Calculations on interstitial S in monoclinic sodium antimony disulfide (under the most favorable growth conditions for the defect) with r²SCAN with HSE06 band edges (remark: further charges may be stable) yield a ΔE_f(q = 0) with the Fermi energy at the VBM of 0.95 eV, a ΔE_f(q = -1) with the Fermi energy at the VBM of 2.61 eV and a ΔE_f(q = -2) with the Fermi energy at the VBM of 3.12 eV.
Calculations on the (101) surface of Ca2FeO3Cl (P4/nmm) (ending in O over Fe) with r²SCAN+U yield an outward relaxation of surface O atoms relative to the slab center of 0.01 Å.